formula; space group; case; theory; remark; minimum principal component of the elastic dipole tensor, charge state +1, Fermi level at the valence band maximum (positive for expansion) [eV]; P2 (principal elastic dipole components ordered P1 ≤ P2 ≤ P3, positive = expansive), q = +1, EF = E_VBM [eV]; largest principal elastic dipole component, q = +1, Fermi level referenced to and set at the VBM (positive sign for lattice dilation) [eV]
monoclinic ZnGaInO4; P2/m, monoclinic; gallium antisite on the zinc site (Ga_Zn), chemically ordered cations, lowest-energy relaxed structure in each charge state; hybrid DFT (HSE06); not checked against measurements; -3.3; -2.4; 3.2